DFT results

crystal; symmetry; functional; computed absorption onset relative to the band gap [eV]; lowest photon energy with direct absorption coefficient α_dir ≥ 10 μm⁻¹ [eV]; direct contribution to the absorption coefficient at 589 nm [per μm]; photovoltaic efficiency limit of a 0.5 μm film from direct optical transitions [%]
K2Ga2As2O; C2/m; r2SCAN shifted to the HSE06 gap; 0.42; 2.85; 0.87; 18.9
Sr2Pa(SH)S4; Cmc21; r2SCAN shifted to the HSE06 gap; 0.19; 3.02; 0.00; 9.4
TlEu(CO3)2; C2/c; r2SCAN shifted to the HSE06 gap; 0.08; 2.27; 0.00; 17.0
Ti2Ni2GaBi; I-42d; r2SCAN shifted to the HSE06 gap+SOC; 0.45; 1.33; 61; 13.6